Computed values

Zr5C2N3 [R-3m, No. 166], +1.5% biaxial strain in the (0001) plane by PET-OMAD-S (machine-learned potential) -> energy relative to the unstrained cell 7.125 meV/atom, mean in-plane stress, positive in tension 6.168 GPa
tetragonal CaTiO3 [I4/mcm], +1.2% biaxial strain in the (001) plane by DFT (PBEsol) -> energy relative to the unstrained cell 2.974 meV/atom, mean in-plane stress, positive in tension 3.746 GPa
GaLiAsCl [I212121, No. 24], -1% biaxial strain in the (010) plane by DFT (PBE) -> energy relative to the unstrained cell 0.787 meV/atom, mean in-plane stress, positive in tension -0.409 GPa
Ni2PtFe [R-3m, No. 166], +1% uniaxial strain along [0001] by SevenNet-l3i5 (machine-learned potential) -> energy relative to the unstrained cell 1.053 meV/atom, uniaxial stress, positive in tension 2.649 GPa